## TaN (P63mc)
rSCAN results
remark: doubtful
Fermi velocity averaged over the Fermi surface: 2.876 10⁵ m/s

## LuIn3 (Pm-3m)
r2SCAN results
remark: doubtful
Fermi velocity averaged over the Fermi surface: 7.630 10⁵ m/s

## AgInSn (Cm), biaxial ε_∥ = +2%, (010) plane
revPBE results
remark: doubtful
Fermi velocity averaged over the Fermi surface: 9.816 10⁵ m/s

## L12 TiNi3 (Pm-3m)
PBE results
Fermi velocity averaged over the Fermi surface: 2.573 10⁵ m/s

## rocksalt cerium monoxide, -1.5% biaxial (111) strain at constant perpendicular cell length
PBE+SOC results
Fermi velocity averaged over the Fermi surface: 1.712 10⁵ m/s

## zirconium nitride (ZrN) (P6_3/mmc), +1.6% biaxial (0001) strain at constant perpendicular cell length
WC results
remark: doubtful
Fermi velocity averaged over the Fermi surface: 4.606 10⁵ m/s

## CdZnSe2 (R-3m)
PBE results
Fermi velocity averaged over the Fermi surface: 4.219 10⁵ m/s

## Ba2C (R-3m)
LDA results
Fermi velocity averaged over the Fermi surface: 1.560 10⁵ m/s

## 4H-gold (P6_3/mmc)
PBEsol results
remark: doubtful
Fermi velocity averaged over the Fermi surface: 12.26 10⁵ m/s

## MgPb (Pmma)
r2SCAN results
Fermi velocity averaged over the Fermi surface: 12.04 10⁵ m/s

## Se (C2/m), at 4 GPa
PBE results
Fermi velocity averaged over the Fermi surface: 6.016 10⁵ m/s

## B2 ZrPt
PBEsol results
remark: doubtful
Fermi velocity averaged over the Fermi surface: 5.715 10⁵ m/s

## Ge2Si (I4/mmm)
PBEsol results
Fermi velocity averaged over the Fermi surface: 11.18 10⁵ m/s

## AgGa (R-3m)
PBEsol results
remark: doubtful
Fermi velocity averaged over the Fermi surface: 10.76 10⁵ m/s

## hcp iridium, 20 GPa
TPSS results
remark: doubtful
Fermi velocity averaged over the Fermi surface: 5.636 10⁵ m/s

## Ag2CuBi (P3m1)
BLYP results
remark: doubtful
Fermi velocity averaged over the Fermi surface: 8.285 10⁵ m/s